BaBi₂Al₂O₇ (R32); PBEsol; calculated largest energy gap near the Fermi level: 3.330 eV; calculated ε(lowest unoccupied) − ε(highest occupied): 3.330 eV
ilmenite NiTiO₃, Mo atom occupying a Ti lattice site, 12.5% Mo doping; MS1 (remark: not the ground state; doubtful); total spin moment per cell: 14 Bohr magnetons; max. atomic spin moment ms: 1.668 Bohr magnetons
LaY₃Hf₄O₁₄ (R3̄m); r2SCAN (remark: doubtful); hole effective mass (harmonic mean over directions): 0.845 m0
Rb₂B₂Se₇ (P1̄), C atom occupying a B lattice site, substituted fraction x = 1/8; r2SCAN; calculated ε(lowest unoccupied) − ε(highest occupied): 0.613 eV
Ga7Al7O12F2 (R-3), far pair; PBEsol; density of electronic states g(E) within roughly 0.4 eV on either side of the Fermi level: 0.099 states/eV per atom
SrScAgTe₃(001) (P2₁/m), thickness t = 9.5 Å; HSE06; calculated energy gap: 1.71 eV
LaCuO₃ (R3̄c), Br atom occupying a Cu lattice site, substituted fraction x = 1/8; r²SCAN-L (remark: doubtful: it includes the strain energy of another functional's geometry); substitution energy E_sub: 3.94 eV
SrMgAg₅ (I4̄m2), neutral Sr self-interstitial, cell size N_atoms = 28; r2SCAN; max. displacement of host atoms: 1.313 Å